Compound  Case  Functional  Remark  Result
uncovered (0001) face of ruthenium  C atom (bonded to 3 H and Si; one of 3 alike) of intact adsorbed trimethyl(pyrrolidino)silane, adsorbed at an areal density of 0.99/nm²  PBEsol ΔSCF on r²SCAN+rVV10 geometries  not checked against measurements; the hole is probably overscreened in this small cell; a charge-transfer final state, so the main line may lie higher  core-level C 1s binding-energy shift (relative to C bonded to 3 H and Si in gaseous SiMe3(NC4H8), after adding the adsorbate-free surface's work function) 0.53 eV
SiO2(101) (α-cristobalite, OSiMe3: 2.4 nm⁻², OH: 2.4 nm⁻²)  C atom (in C7H6O; bonded to H, O and C, and to C of the surface) of reacted benzaldehyde (turned into C8H9O (with CH3 from the slab, on Si)), adsorbed at an areal density of 0.61/nm²  r²SCAN ΔSCF on r²SCAN+rVV10 geometries  not checked against measurements; one of several forms of this termination; other products may be lower  core-level C 1s binding-energy shift (relative to C bonded to H, O and C in gaseous benzaldehyde) -1.69 eV; initial-state part of the C 1s shift (relative to C bonded to H, O and C in gaseous benzaldehyde) -0.75 eV; final-state (screening) part of the C 1s shift (relative to C bonded to H, O and C in gaseous benzaldehyde) -0.94 eV